Compound  Space group  Case  Method  Remark  Result
In2 Pt2 Sc1  Pmmn, No. 59  -  r2SCAN+rVV10  -  magnetic moment per atom 0.00 μB/atom
Mo6 Ni1 Te8  P1, No. 1  -  r²SCAN  -  mean atomic volume 24.7 Å3/atom
Ca3 O12 V5  Ia-3d, No. 230  -  r²SCAN  -  volumetric mass density 3.95 g cm⁻³; E_hull (compound itself excluded from the hull) -10 meV per atom; atomisation energy per atom 6.13 eV atom⁻¹
Cd2 Hg2 Se5 Zn1  I-4m2, No. 119  Cu in an interstitial position  the study of a defect (r2SCAN+rVV10, against HSE06's band edges)  -  ΔHf of the defect at EF = E_VBM + Eg/2 in its most favorable growth limit 0.44 eV; interstitial E_f at EF = Eg/2 (elemental chemical potential) 0.44 eV
TiNb2C2  C2/c  (10-1) surface  the study of adsorption in HSE06 (starting from r2SCAN's structures)  -  HSE06 ΔE_ads(O) -2.711 eV
Ag2SnTe2S  Cmc21  interstitial H  r2SCAN+rVV10, against HSE06's band edges  -  deepest defect transition level, from the nearer of the VBM and CBM 0.13 eV; donor level below the CBM 0.13 eV; acceptor CTL w.r.t. VBM 0.49 eV; ΔE_form(H_i, q = +1) at the VBM 1.04 eV
F48 Lu1 Mo8 Y7  R-3, No. 148  -  r2SCAN+U  -  bulk modulus B 6 GPa
lautite (CuAsS)  Pnma  (301) surface  the study of adsorption in HSE06+D4 (starting from r2SCAN's structures)  -  adsorption energy ΔE_S calculated with HSE06+D4 0.07 eV
Au8 Sn3 Sr3  Pnnm, No. 58  -  r²SCAN  -  bulk modulus B 73 GPa
1T-chromium disulfide  -  -  r2SCAN+rVV10  -  volumetric mass density 3.73 g cm⁻³; E_hull (compound itself excluded from the hull) 120 meV per atom; atomisation energy per atom 4.06 eV atom⁻¹; density of states at the Fermi level 0.52 per eV per atom
Al7 O24 V1 Y8  P-1, No. 2  -  r²SCAN  the magnetic order is undecided  magnetic moment per atom 0.05 μB/atom
body-centered cubic gold  -  (2 1 1) slab  BEEF-vdW, on RPBE's structures  -  BEEF-vdW hydrogen adsorption energy E_ads 0.57 eV; adsorption energy ΔE_ads of OOH calculated with the BEEF-vdW functional 4.12 eV; BEEF-vdW adsorption energy of H relative to that of OOH -3.55 eV
Hf2NiGa3  Cm  -  r²SCAN  -  mean atomic volume 16.1 Å3/atom
calcium diantimonide  C2/m, No. 12  -  r2SCAN+rVV10  -  shear modulus 15 GPa; Young's modulus of elasticity 40 GPa
TaRu7  P-6m2  interstitial He  r²SCAN  -  He binding energy (one added atom) -4.35 eV; volume change on inserting one He atom 6.4 Å3; difference in total cell magnetic moment (with minus without one interstitial He atom) 0.00 μB
P3 Pb2 Sn2  R-3m, No. 166  (0001) slab  r2SCAN+rVV10  -  surface energy σ 0.30 J/m2